Computed values

sphalerite (ZnS), Si_S center; r²SCAN with HSE06 band edges (remark: may be too deep); ZPL position for electron capture by a center of charge +1: 2.34 eV; Franck–Condon relaxation energy on electron trapping by the +1 charge state: 0.47 eV; mean energy of the phonons coupled to electron capture by a center of charge +1: 28 meV; lower-bound Huang-Rhys factor for capture of an electron by the defect with charge +1: 17.1; classical barrier for nonradiative electron capture in the +1 charge state: 1.84 eV; luminescence band width at 300 K for capture of an electron by the defect with charge +1: 0.39 eV
monoclinic ordered In0.125Al0.875N (No. 8), Pt_Al center, an ordered alloy, on the 2a site with 4 N neighbours at a mean 1.91 Å; hybrid DFT (HSE06); ZPL position for hole capture by a center of charge -1: 2.44 eV; lattice relaxation energy for hole capture by the -1 charge state: 0.55 eV; average phonon energy ⟨ħω⟩ for hole trapping at a defect of charge -1: 74 meV; lower bound on the electron–phonon coupling strength (Huang–Rhys S) for hole capture at defect charge -1: 7.4; classical barrier for nonradiative hole capture in charge state -1: 1.63 eV; luminescence band maximum for radiative capture of a hole by the defect with charge -1: 1.89 eV